{"formula": "tetragonal Ga2Ti", "sg": "I41/amd", "xc": "isotropic Eliashberg theory in r2SCAN", "superconducting temperature by isotropic Eliashberg theory in r2SCAN, with any correction for spin-orbit coupling [K]": 0.0}
{"formula": "orthorhombic BCDy2", "sg": "Cmcm", "case": "spin-orbit: if heavy", "xc": "isotropic Eliashberg theory in r2SCAN", "superconducting temperature by isotropic Eliashberg theory in r2SCAN, with any correction for spin-orbit coupling [K]": 14.2}
{"formula": "tetragonal Rh5Y4Zr", "sg": "P4/mmm", "xc": "isotropic Eliashberg theory in r2SCAN", "superconducting temperature by isotropic Eliashberg theory in r2SCAN, with any correction for spin-orbit coupling [K]": 0.0}
{"formula": "tetragonal Al2Ni", "sg": "I4/mmm", "xc": "isotropic Eliashberg theory in r2SCAN", "superconducting temperature by isotropic Eliashberg theory in r2SCAN, with any correction for spin-orbit coupling [K]": 0.0}
{"formula": "cubic perovskite BaNbO3", "sg": "Pm-3m", "xc": "isotropic Eliashberg theory in r2SCAN", "superconducting temperature by isotropic Eliashberg theory in r2SCAN, with any correction for spin-orbit coupling [K]": 0.0}
{"formula": "D88 Si3Zr5", "xc": "isotropic Eliashberg theory in r2SCAN", "superconducting temperature by isotropic Eliashberg theory in r2SCAN, with any correction for spin-orbit coupling [K]": 0.0}
{"formula": "ScPdCu4", "sg": "F-43m", "xc": "isotropic Eliashberg theory in r2SCAN", "superconducting temperature by isotropic Eliashberg theory in r2SCAN, with any correction for spin-orbit coupling [K]": 0.1}
{"formula": "orthorhombic RhSiZr", "sg": "Pnma", "case": "spin-orbit: if heavy", "xc": "isotropic Eliashberg theory in r2SCAN", "superconducting temperature by isotropic Eliashberg theory in r2SCAN, with any correction for spin-orbit coupling [K]": 2.7}
{"formula": "LaAg10Al2", "sg": "Fmmm", "xc": "isotropic Eliashberg theory in r2SCAN", "superconducting temperature by isotropic Eliashberg theory in r2SCAN, with any correction for spin-orbit coupling [K]": 0.0}
{"formula": "monoclinic Co2Sc5", "sg": "C2/c", "xc": "isotropic Eliashberg theory in r2SCAN", "superconducting temperature by isotropic Eliashberg theory in r2SCAN, with any correction for spin-orbit coupling [K]": 4.7}
{"formula": "orthorhombic Sc3Se2Si", "sg": "Immm", "case": "spin-orbit: if heavy", "xc": "isotropic Eliashberg theory in r2SCAN", "superconducting temperature by isotropic Eliashberg theory in r2SCAN, with any correction for spin-orbit coupling [K]": 0.0}
{"formula": "tetragonal Hf2ScSn", "sg": "P4/mmm", "case": "spin-orbit: if heavy", "xc": "Eliashberg theory (on r2SCAN's linear response, with PBEsol's spin-orbit correction)", "superconducting temperature by isotropic Eliashberg theory in r2SCAN, with any correction for spin-orbit coupling [K]": 2.3, "superconducting temperature by anisotropic Eliashberg theory in r2SCAN, with any correction for spin-orbit coupling [K]": 2.7, "electron-phonon coupling λ": 0.63, "logarithmic mean energy of the phonons that couple [meV]": 11.5, "Sommerfeld coefficient γ in r2SCAN, with any correction for spin-orbit coupling [mJ/(mol K²)]": 18.44, "London penetration depth without defects in r2SCAN, with any correction for spin-orbit coupling [nm]": 63}
{"formula": "Sc4P3S", "sg": "I4/mmm", "xc": "isotropic Eliashberg theory in r2SCAN", "superconducting temperature by isotropic Eliashberg theory in r2SCAN, with any correction for spin-orbit coupling [K]": 0.0}
{"formula": "hexagonal B3Mo2", "sg": "P63/mmc", "xc": "isotropic Eliashberg theory in r2SCAN", "superconducting temperature by isotropic Eliashberg theory in r2SCAN, with any correction for spin-orbit coupling [K]": 9.6}
{"formula": "orthorhombic Mg6NiRh5", "sg": "Immm", "xc": "isotropic Eliashberg theory in r2SCAN", "superconducting temperature by isotropic Eliashberg theory in r2SCAN, with any correction for spin-orbit coupling [K]": 0.0}
{"formula": "tetragonal AgIn2Sm", "sg": "I4/mmm", "xc": "isotropic Eliashberg theory in r2SCAN", "superconducting temperature by isotropic Eliashberg theory in r2SCAN, with any correction for spin-orbit coupling [K]": 0.0}
{"formula": "Sc2Ni2Cd3", "sg": "Cmmm", "xc": "isotropic Eliashberg theory in r2SCAN", "superconducting temperature by isotropic Eliashberg theory in r2SCAN, with any correction for spin-orbit coupling [K]": 0.0}
{"formula": "orthorhombic CaCu6In6", "sg": "Immm", "xc": "isotropic Eliashberg theory in r2SCAN", "superconducting temperature by isotropic Eliashberg theory in r2SCAN, with any correction for spin-orbit coupling [K]": 0.0}
{"formula": "hexagonal Co2In9Sr", "sg": "P6/mmm", "xc": "isotropic Eliashberg theory in r2SCAN", "superconducting temperature by isotropic Eliashberg theory in r2SCAN, with any correction for spin-orbit coupling [K]": 0.0}
{"formula": "orthorhombic CdIn5Mg2", "sg": "Pbam", "xc": "isotropic Eliashberg theory in r2SCAN", "superconducting temperature by isotropic Eliashberg theory in r2SCAN, with any correction for spin-orbit coupling [K]": 1.9}
{"formula": "hexagonal AgAl3Ca3Ge2", "sg": "P-62m", "xc": "isotropic Eliashberg theory in r2SCAN", "superconducting temperature by isotropic Eliashberg theory in r2SCAN, with any correction for spin-orbit coupling [K]": 0.0}
{"formula": "Y8C3OS4", "sg": "R-3m", "xc": "isotropic Eliashberg theory in r2SCAN", "superconducting temperature by isotropic Eliashberg theory in r2SCAN, with any correction for spin-orbit coupling [K]": 0.0}
{"formula": "Mg2Cu", "sg": "Fddd", "xc": "isotropic Eliashberg theory in r2SCAN", "superconducting temperature by isotropic Eliashberg theory in r2SCAN, with any correction for spin-orbit coupling [K]": 0.0}
{"formula": "CuAl2Se4", "sg": "I-4", "case": "spin-orbit: if heavy", "xc": "isotropic Eliashberg theory in r2SCAN", "superconducting temperature by isotropic Eliashberg theory in r2SCAN, with any correction for spin-orbit coupling [K]": 1.1}